Simulation summary

Ir(CO)<sub>3</sub> adsorbed on the Al/Ir-terminated IrAl(110) surface
functional: r²SCAN+rVV10//rev-vdW-DF2
remark: the same calculation in rev-vdW-DF2 missed its lab check
formation energy relative to Ir(s), CH<sub>4</sub>(g), H<sub>2</sub>O(g) and H<sub>2</sub>(g): 4.26 eV

wurtzite AlN with 33.3% In on the cation sublattice, (0001) film, equibiaxial strain +1%, one SQS realization (Al<sub>32</sub>In<sub>16</sub>N<sub>48</sub>), lowest unconstrained path found for polarization switching in 48 f.u.
functional: HSE06 on r²SCAN+rVV10 geometries
remark: not checked against measurements
polarization switching barrier: 82.2 meV per formula unit

alpha-Al2O3 (space group R-3c), Ge on Al's site next to a vacancy of O, charge 0, spin 1/2, about C1 symmetry
functional: r²SCAN on HSE06 geometries
sum of Al atomic spin populations: 0.36 electrons
sum of Ge atomic spin populations: 0.25 electrons
sum of O atomic spin populations: 0.39 electrons

c-silicon, substitutional B complexed with substitutional Al, charge -1, C3v symmetry, atom: the defect's Al, with 1 B and 3 Si as neighbours
functional: DFT (r2SCAN)
remark: a nearby empty level may soften the modes too much
largest principal self-force constant with all other atoms frozen: 9.67 eV/Å²
intermediate principal value of the onsite force-constant tensor Φ<sub>ii</sub> (all other atoms clamped): 8.98 eV/Å²
self-force constant along the softest principal axis with the rest of the lattice frozen: 8.13 eV/Å²